DFT results

| Crystal | Case | Theory | Remark | Distance from Al to its nearest bonded Cl neighbour [angstrom] | Al-Cl bond length (max) [angstrom] | Shortest adsorbate–surface Al–Ta distance [angstrom] | Distance from Al to the farthest surface Ta atom bonded to it [angstrom] | Height h above the top non-H atom of the adsorbate-free slab [angstrom] |
|---|---|---|---|---|---|---|---|---|
| bare Ta(110) | Al atom (in AlCl2; bonded to 2 Cl, and to 3 Ta of the surface) of the adsorbed product of the step AlCl3 → AlCl2* + Cl*, coverage 0.81 per nm² | r²SCAN+rVV10 | the product may have lower forms | 2.10 | 2.34 | 2.70 | 3.05 | 2.3 |